Computed values

crystal & symmetry & system & method & remark & energy of substitution [eV] \\
\hline
TiTa2 & I4/mmm & Hf_Ta defect, 1-in-18 replacement & BLYP & doubtful: it includes the strain energy of another functional's geometry & 0.13 \\
AgCd2InS4 & I-42m & Pb_In defect, 1-in-5 replacement & vdW-DF-cx & doubtful: it includes the strain energy of another functional's geometry & 1.37 \\